Simulation summary

Within r2SCAN+rVV10, C10H8N2O7P2Sn3 [P-1, #2] is found to have a distance to the next valence band of 0.21 eV.
LaMgPH2 [P4mm, #99] was studied in r²SCAN, where its distance to the next valence band equals 0.00 eV.
Within r2SCAN+rVV10, the cesium terbium cadmium selenide CsTbCdSe3 [Cmcm, #63] is found to have a distance to the next valence band of 0.01 eV.
Within r2SCAN+rVV10, C6H6AgNO4 [P2_1/c, #14] is found to have a distance to the next valence band of 0.00 eV.
Within r2SCAN+rVV10, the potassium zinc sulfide K6ZnS4 [P6_3mc, #186] is found to have a distance to the next valence band of 0.00 eV.
FrAuPo2 [P4/mbm, #127] was studied in r2SCAN+rVV10, where its distance to the next valence band equals 0.00 eV.
the sodium thallium sulfide Na5TlS4 [P2_1/m, #11] was studied in r²SCAN, where its distance to the next valence band equals 0.17 eV.
C16H19N2Sb [P-1, #2] was studied in r2SCAN+rVV10, where its distance to the next valence band equals 0.00 eV.
Within r2SCAN+rVV10, C16H17AlBrNS [P-1, #2] is found to have a distance to the next valence band of 0.01 eV.
Within r²SCAN, Sr3(SeO3)2Cl2 [C2] is found to have a distance to the next valence band of 0.63 eV.
Within r2SCAN+rVV10, the sodium silver zirconium chloride NaAgZrCl6 [P-31c, #163] is found to have a distance to the next valence band of 0.00 eV.
Ag3Zn2F7 [I4/mmm] was studied in r²SCAN, where its distance to the next valence band equals 0.00 eV.
HgGaTeCl [P3m1, #156] was studied in r2SCAN+rVV10, where its distance to the next valence band equals 1.20 eV.
Within r²SCAN, the copper scandium selenide CuScSe2 [Pnma, #62] is found to have a distance to the next valence band of 0.00 eV.
Within r²SCAN, RaZn2Si2O7 [Cmcm, #63] is found to have a distance to the next valence band of 0.20 eV.
Within r2SCAN+rVV10, Y7RhBr12 [R-3] is found to have a distance to the next valence band of 0.00 eV.